Calculated properties

Formula  Symmetry  Case  Functional  Remark  Strain averaged over the two transverse directions [%]
trigonal TiMoCN  #156  +1% uniaxial strain along [0001]  DFT-PBE  -  -0.374
ScInGaN3  P3m1  +0.75% uniaxial strain along [1-100]  DFT-PBE  -  -0.222
Hg5Se4Te  I-4m2  -1% uniaxial strain along [001]  DFT-PBEsol  -  0.422
tetragonal FeCoPtNi5  #123  +2.4% uniaxial strain along [110]  DFT-PBE  -  -0.703
hexagonal palladium monoselenide (PdSe)  #194  +2% uniaxial strain along [0001]  DFT-r2SCAN  -  -0.775
Ni2In-type Mn2Sn  -  -1% uniaxial strain along [1-100]  DFT-PBE  -  0.318
rhombohedral lunar caustic (AgNO3)  #161  -1% uniaxial strain along [0001]  DFT-PBEsol  -  0.306
Tl2Ba2CuO6  I4/mmm  -1.5% uniaxial strain along [001]  DFT-PBEsol  doubtful  0.542
aluminium nitride (AlN)  -  +1% uniaxial strain along [0001]  DFT-PBEsol  -  -0.201
ScNi6AsP3  P-6m2  +2.4% uniaxial strain along [0001]  DFT-PBE  -  -0.693
tetragonal TiNbO4  #119  +0.8% uniaxial strain along [110]  DFT-r2SCAN  -  -0.356
TaWCo6  P-6m2  -3% uniaxial strain along [0001]  DFT-PBEsol  -  0.812
tetragonal CoNi2GeAl2  #99  +1.2% uniaxial strain along [110]  DFT-PBE  -  -0.388
stannite Cu2MnSnS4  I-42m  +1.5% uniaxial strain along [100]  DFT-PBE  doubtful  -0.564
ZnIn2  I4/mcm  +0.8% uniaxial strain along [001]  DFT-PBE  -  -0.206
tetragonal Sr2RuSnO6  #87  +1.6% uniaxial strain along [001]  DFT-PBE  -  -0.542